With DD-RSH-CAM, we obtain for Zn(Si) in silicon carbodiimide nitride in Aea2 (remark: this charge state isn't settled) a distance from the Zn atom to its nearest neighbour, N (charge 0) of 1.91 Å, a displacement of the Zn atom from the lattice site (charge 0) of 0.21 Å, a distance from the Zn atom to its nearest neighbour, N (charge -1) of 1.93 Å, a displacement of the Zn atom from the lattice site (charge -1) of 0.08 Å, a distance from the Zn atom to its nearest neighbour, N (charge -2) of 1.94 Å and a displacement of the Zn atom from the lattice site (charge -2) of 0.18 Å.